With r²SCAN+rVV10, we obtain for the reaction O-H* + SiMe2(C2H4CF3)(NMe2) → O-SiMe2(C2H4CF3)* + HNMe2 (SiMe2(C2H4CF3)(NMe2) = (dimethylamino)dimethyl(3,3,3-trifluoropropyl)silane) on methylated amorphous SiO<sub>2</sub> with 2.8 Si-CH<sub>3</sub>/nm² and 1.4 OH/nm² (model of SiOCH) (1.45 nm² surface unit cell) (remark: one patch of a glass that a learned potential made; the slab may have a lower form) a Bader charge of the reacting O atom at the transition state of -1.59 e, a Bader charge of the reacting H atom at the transition state of 0.51 e, a Bader charge of the reacting Si atom at the transition state of 2.97 e and a Bader charge of the reacting N atom at the transition state of -1.37 e. With r²SCAN+rVV10, we obtain for the reaction O-H* + Mo(MeCp)(CO)2(NO) → O-Mo(CO)2(NO)* + MeCpH (Mo(MeCp)(CO)2(NO) = dicarbonyl(methylcyclopentadienyl)(nitrosyl)molybdenum) on amorphous Al<sub>2</sub>O<sub>3</sub> surface bearing 7.2 OH groups per nm² (1.11 nm² surface unit cell) (remark: crowded by its periodic images; one patch of a glass that a learned potential made; the slab has a lower form) a Bader charge of the reacting O atom at the transition state of -1.41 e, a Bader charge of the reacting H atom at the transition state of 0.36 e and a Bader charge of the reacting Mo atom at the transition state of 1.70 e. Calculations on the reaction O-H* + (O)2Hf(NEtMe)2* → (O)3Hf(NEtMe)* + HNEtMe (later ligand exchange; following O-H* + Hf(NEtMe)4 → O-Hf(NEtMe)3* + HNEtMe and then O-H* + O-Hf(NEtMe)3* → (O)2Hf(NEtMe)2* + HNEtMe; the grafted Hf is bonded to three O of the surface) on hydroxylated m-HfO<sub>2</sub>(001) with 7.6 bridging OH groups per nm² (surface cell area 1.06 nm²) with r²SCAN+rVV10 yield a Bader charge of the reacting O atom at the transition state of -1.32 e, a Bader charge of the reacting H atom at the transition state of 0.58 e and a Bader charge of the reacting N atom at the transition state of -1.26 e.